Simulation summary

Formula  Space group  Theory  High-frequency dielectric constant ε∞ (r2SCAN)
VNbO5  C2/m  DFT (r2SCAN)  5.56
InLi3P2  I-42d  DFT (r2SCAN)  7.50